DFT results

- ordered Mg0.2Zn0.8Ga (space group C2/m): DFT (r2SCAN) (remark: elastically unstable) elastic constant C46 4.6 GPa
- CoSc7I12 (space group R-3): r²SCAN+rVV10 bulk modulus B0 23 GPa
- Ti2FeCo3 (space group R-3m): DFT (r2SCAN) interband contribution to ε2 at 3 eV 21, interband contribution to ε2 at 5 eV 7.9
- C16H15ClN4O2 (space group P-1): r²SCAN+rVV10 formation energy per atom -0.16 eV/atom
- CuC10N2H6I4Cl2 (space group P-1): r²SCAN+rVV10 m(Cu) 0.58 Bohr magnetons, m(N) 0.05 Bohr magnetons, m(Cl) 0.10 Bohr magnetons
- distrontium silicide (Sr2Si) (space group P6_3/mmc): DFT (r2SCAN) total solar absorptance of an opaque surface 56 %, visible transmittance T_vis at a film thickness of 10 nm 25 %, spectral width of the indefinite-permittivity range 0.00 eV, mean imaginary part of the interband dielectric function from 800 to 2500 nm 7.4
- Dy3CuGeSe7 (space group P6_3): DFT (r2SCAN) mh (∥ ab) 0.67 m_0, hole effective mass along the c axis 3.2 m_0
- BaPdAgGe2 (space group I-4m2): DFT (r2SCAN) R at λ = 450 nm 40 %, R at λ = 550 nm 41 %, R at λ = 633 nm 52 %, R at λ = 650 nm 53 %
- ordered CaIrGe0.5Si0.5 (space group P4mm): DFT (r2SCAN) worst-axis resistivity scaling figure of merit ρ0 × λ 19.6 ×10⁻¹⁶ Ω m²
- YZrSi2 (space group Amm2): DFT (r2SCAN) formation energy per atom -0.87 eV/atom
- SrFe2(PO4)2 (space group P21/c): r²SCAN+U rate of change of the band gap with pressure -18.2 meV/GPa, computed volume deformation potential of the band gap aV 1.50 eV, computed direct-gap volume deformation potential aV 1.46 eV, fractional change in magnetic moment per fractional change in volume 0.02, incompressibility K 82.3 GPa
- Ti4W (space group P2_1/m): DFT (r2SCAN) density of states at the Fermi level 1.23 per eV per atom